Computed values

orthorhombic Sc3TiVSi5 (No. 40) by DFT (PBE) -> volume 16.4 Å³ per atom
fluorite-type ScH2 (No. 225) by DFT (PBE) -> density 2.87 g/cm³, energy above competing phases -31 meV/atom, cohesive energy 3.56 eV/atom, states at Fermi level 0.24 per eV per atom [measured: density = 2.851 g/cm³ (X-ray)]
rhombohedral KNaNb2O6 (No. 146) by r2SCANh -> energy of formation -2.73 eV per atom
trigonal RaCa2Bi2 (No. 164) by r2SCAN+rVV10 -> density 5.77 g/cm³, energy above competing phases -28 meV/atom, cohesive energy 3.33 eV/atom
KBa2Au2Bi (P-3m1) by r2SCAN+rVV10 -> volume 33.1 Å³ per atom
U3ZrP2N4 (P-3m1) by r2SCAN meta-GGA -> energy given off in reacting with ice 1.52 eV per molecule
CoPS (P21/c) by HSE06 hybrid DFT -> calculated band gap 0.49 eV [measured: CoPS (pyrite-type derivative, tetragonal): band gap = 0.4 eV (298 K)]
AlCr2AsO8 (Imm2) by r2SCAN meta-GGA -> largest atomic moment 1.77 μB, magnetisation 0.42 T, size of the spin polarisation at Fermi level 100 %, lead of parallel spins over the best other order 26.3 meV per magnetic atom